When the initial uptake of BCl3 with no inhibitor on 2×1 reconstruction of Ge(100) saturated with one H per dimer atom, compared against amorphous SiO2 carrying 4.1 OH per nm² (precursor at 10 Pa) is calculated with transition-state theory on r2SCAN+rVV10 (no better than guessing on published processes) (remark: this method missed its lab check on sticking probabilities; first steps on ideal surfaces, not a film's selectivity; one patch of a glass that a learned potential made; the limits are for a further step that takes 1 s or no time; the slab has a lower form; this approach missed its lab check on selectivity), the lower-limit uptake-rate ratio of hydrogen-passivated germanium to SiO2 at 400 °C (log10 scale) is -11.6, the lower-limit uptake-rate ratio of hydrogen-passivated germanium to SiO2 at 500 °C (log10 scale) is -10.1, the lower-limit uptake-rate ratio of hydrogen-passivated germanium to SiO2 at 600 °C (log10 scale) is -8.9, the upper bound on log10 of the ratio of the uptake rate on H-terminated Ge to that on SiO2 at 400 °C is -5.4, the upper bound on log10 of the ratio of the uptake rate on H-terminated Ge to that on SiO2 at 500 °C is -4.7 and the upper bound on log10 of the ratio of the uptake rate on H-terminated Ge to that on SiO2 at 600 °C is -4.1.